DFT results

Task: estimate the r²SCAN result for polar orthorhombic (Pca21) HfO2 with Sr on 6.25% of the cation sites and compensating vacancies on 3.12% of the O sites ((001) film at +2% biaxial strain, one quasi-random Hf30Sr2O62 cell, uniform polarization reversal with oxygen crossing the cation planes, through Pbcm) (remark: not checked against measurements).
Answer: switching barrier 161.4 meV per formula unit, energy of the reversed state relative to the start, with the dopants left in place 0.0 meV per formula unit and spontaneous polarization (half the charge switched along c) 68.4 μC/cm²

Task: estimate the GGA-PBEsol result for HfO₂ (polar orthorhombic Pca2₁) doped with Sc on 6.25% of the cation sublattice and charge-balanced by vacancies on 1.56% of O sites (Hf₃₀Sc₂O₆₃ SQS (one configuration), (111) film strained biaxially by 0%, collective polarization reversal, o-t-o path) (remark: not checked against measurements).
Answer: switching barrier 63.4 meV per formula unit, energy of the reversed state relative to the start, with the dopants left in place 5.3 meV per formula unit and spontaneous polarization (half the charge switched along c) 50.8 μC/cm²

Q: What does r²SCAN+rVV10 give for HfO₂ (polar orthorhombic Pca2₁) doped with Mg on 6.25% of the cation sublattice and charge-balanced by vacancies on 3.12% of O sites (biaxially strained (-2%) (111) film, single Hf₃₀Mg₂O₆₂ SQS, coherent polarization reversal by exchange of the polar and nonpolar spacer layers) (remark: not checked against measurements)?
A: The switching barrier is 59.5 meV per formula unit, the energy of the reversed state relative to the start, with the dopants left in place is 49.3 meV per formula unit, the spontaneous polarization (half the charge switched along c) is 47.9 μC/cm² and the spontaneous polarization (normal to the film) is 28.6 μC/cm².

Task: estimate the HSE06 on r²SCAN+rVV10 geometries result for polar orthorhombic (Pca21) Hf0.5Zr0.5O2 with Ba on 3.12% of the cation sites and compensating vacancies on 1.56% of the O sites ((001) film at -1% biaxial strain, one quasi-random Zr16Hf15BaO63 cell, uniform polarization reversal through the tetragonal structure) (remark: not checked against measurements).
Answer: switching barrier 60.5 meV per formula unit

Q: What does r²SCAN+rVV10 give for Hf₀.₅Zr₀.₅O₂:(Al,H) in the polar Pca2₁ phase, 3.12% cation-site Al and 1.56% anion-site H (0 GPa, one Zr₁₆Hf₁₅AlO₆₃H quasirandom supercell, spatially uniform +P to −P switching, cross-plane oxygen motion through Pbcm) (remark: not checked against measurements)?
A: The switching barrier is 147.3 meV per formula unit, the energy of the reversed state relative to the start, with the dopants left in place is 18.3 meV per formula unit and the spontaneous polarization (half the charge switched along c) is 69.9 μC/cm².

Q: What does r²SCAN give for wurtzite AlN with 25% Y on the cation sublattice, the Y atoms occupying only every other basal plane (free of stress, Al₃₆Y₁₂N₄₈ per cell, coherent 180° polarization switching through the hexagonal layered form) (remark: not checked against measurements)?
A: The switching barrier is 207.4 meV per formula unit and the energy of the reversed state relative to the start, with the dopants left in place is -0.1 meV per formula unit.

Q: What does GGA-PBEsol give for Ce-substituted Pca2₁ HfO₂, 12.5% of cation sites (biaxially strained (-2%) (111) film, single Hf₂₈Ce₄O₆₄ SQS, coherent polarization reversal by exchange of the polar and nonpolar spacer layers) (remark: not checked against measurements)?
A: The switching barrier is 36.5 meV per formula unit, the energy of the reversed state relative to the start, with the dopants left in place is 6.8 meV per formula unit and the spontaneous polarization (half the charge switched along c) is 50.4 μC/cm².

Task: estimate the LDA result for HfO₂ (polar orthorhombic Pca2₁) doped with Nd on 6.25% of the cation sublattice and charge-balanced by vacancies on 1.56% of O sites ((111) film, εxx = εyy = 0%, single SQS cell (Hf₃₀Nd₂O₆₃), lowest unconstrained switching pathway found, 32 f.u. switched) (remark: not checked against measurements).
Answer: switching barrier 46.3 meV per formula unit

Task: estimate the HSE06 on r²SCAN+rVV10 geometries result for polar o-HfO₂ co-doped on the cation sublattice with Al (3.12%) and P (3.12%) (σ = 0, Hf₃₀AlPO₆₄ SQS (one configuration), lowest path found for P reversal of 32 f.u., no constraint on the path) (remark: not checked against measurements; a more distorted form of the stress-free polar phase is lower).
Answer: switching barrier 26.4 meV per formula unit

Q: What does r²SCAN+rVV10 give for Be and Si co-doped wurtzite AlN (4.17% and 4.17% of cation sites, respectively) (σ = 0, Al₄₄Be₂Si₂N₄₈ SQS (one configuration), lowest path found for P reversal of 48 f.u., no constraint on the path) (remark: not checked against measurements)?
A: The switching barrier is 88.5 meV per formula unit.

Task: estimate the r²SCAN+rVV10 result for polar orthorhombic (Pca21) Hf0.75Zr0.25O2 with Mg on 6.25% of the cation sites and compensating vacancies on 3.12% of the O sites (stress-free, one quasi-random Hf23Zr7Mg2O62 cell, lowest unconstrained path found for polarization reversal in 32 formula units) (remark: not checked against measurements).
Answer: switching barrier 33.6 meV per formula unit

Task: estimate the r²SCAN result for wurtzite AlN with Y on 8.33% of the cation sites, with the dopants filling adjacent basal planes in turn (stress-free, Al44Y4N48 cell, lowest unconstrained path found for polarization reversal in 48 formula units) (remark: not checked against measurements).
Answer: switching barrier 79.6 meV per formula unit

Q: What does HSE06 on r²SCAN+rVV10 geometries give for polar orthorhombic (Pca21) HfO2 with Ba on 3.12% of the cation sites and W on 3.12% of the cation sites (stress-free, one quasi-random Hf30BaWO64 cell, uniform polarization reversal through the tetragonal structure) (remark: not checked against measurements; the tetragonal structure is distorted)?
A: The switching barrier is 51.6 meV per formula unit.

Q: What does LDA give for ZrO₂ (polar orthorhombic Pca2₁) doped with La on 6.25% of the cation sublattice and charge-balanced by vacancies on 1.56% of O sites ((111)-oriented film at +1% epitaxial strain, biaxial, one Zr₃₀La₂O₆₃ special quasirandom structure, uniform switching through the Pbcm phase, oxygen ions passing through the cation planes) (remark: not checked against measurements)?
A: The switching barrier is 131.1 meV per formula unit, the energy of the reversed state relative to the start, with the dopants left in place is 1.5 meV per formula unit and the spontaneous polarization (half the charge switched along c) is 67.3 μC/cm².

Q: What does r²SCAN give for o-Hf₀.₅Zr₀.₅O₂ (Pca2₁, polar) ((101) film, εxx = εyy = +1%, single SQS cell (Hf₁₆Zr₁₆O₆₄), lowest unconstrained switching pathway found, 32 f.u. switched) (remark: not checked against measurements; its saddle is one of uniform reversal)?
A: The switching barrier is 54.3 meV per formula unit.

Task: estimate the r²SCAN+rVV10 result for wurtzite ZnO alloyed with Ca at 25% of the cation sites ((0001) thin film, in-plane biaxial strain 0%, one Zn₃₆Ca₁₂O₄₈ quasirandom supercell, homogeneous ferroelectric switching along the path through the planar h-BN-like configuration) (remark: not checked against measurements).
Answer: switching barrier 154.7 meV per formula unit, energy of the reversed state relative to the start, with the dopants left in place 5.2 meV per formula unit and spontaneous polarization (half the charge switched along c) 69.9 μC/cm²